Calculated properties

LaYTa2O8 (P2), substitutional W on the Ta site (site 2 of 2), on 1 of 4 sublattice sites by PBE → total spin magnetic moment of the cell 1 μB, maximum spin magnetic moment on a single atom 0.321 μB